Computed values

At the LDA level, ordered Ta0.75Nb0.25C (Pmmm, No. 47) (remark: doubtful: the k-mesh, or the interpolation on it, may be too coarse) shows a mean density of states in a window of roughly ±0.2 eV centred on EF of 0.320 states/eV per atom.

At the PBE level, ordered Hf0.25Ti0.75Si0.5Ge0.5 (Pm, No. 6) (under an applied pressure of 6 GPa) shows a mean density of states in a window of roughly ±0.2 eV centred on EF of 0.269 states/eV per atom.